Computed values

[PBEsol on HSE06 geometries] alpha-Al2O3 (R-3c), C on O's site, charge +3, spin 1/2, about C1 symmetry, nucleus: Al with 5 O at 1.85 to 1.97 Å and 1 C at 2.18 Å, 2.18 Å from the atom with the most spin (remark: the isotropic part lacks core polarization): ²⁷Al Fermi contact coupling A_iso = 20.2 MHz, ²⁷Al anisotropic hyperfine constant b (A∥ = a + 2b) = 5.79 MHz
[DD-PBE0 on HSE06 geometries] Al1 N1, Cl-for-N substitution, charge +1, spin 1/2, about Cs symmetry, nucleus: Al with 4 N at 1.85 to 1.92 Å, 4.84 Å from the atom with the most spin (remark: the isotropic part lacks core polarization): ²⁷Al Fermi contact coupling A_iso = 22.8 MHz, ²⁷Al anisotropic hyperfine constant b (A∥ = a + 2b) = 1.19 MHz